DFT results

| Compound | System | Functional | Remark | E_seg vs. substitutional solute in bulk Rh (E_seg < 0: segregation favored) [eV] |
|---|---|---|---|---|
| Ta at the Σ9 (114)[1-10] symmetric tilt grain boundary in fcc Rh | substituting for Rh on the boundary plane, one solute atom per 1.23 nm² | DFT-r2SCAN | this method missed its lab check | -0.01 |
| titanium segregated at the Rh(111)∥TiN(001) coincidence interface | most open Rh site, solute density 1/1.00 nm⁻², coincidence cell 16:11, twist 4.3°, ε(TiN) = 2.4%, -0.8% | DFT-r2SCAN | not checked against measurements; an idealized interface, with no sites tried inside the TiN | -0.05 |